Simulation summary

Formula & Symmetry & Method & Calculated band gap [eV] \\
\hline
WAl$_{5}$ & P6$_{3}$22 & HSE06 hybrid DFT & 0.00 \\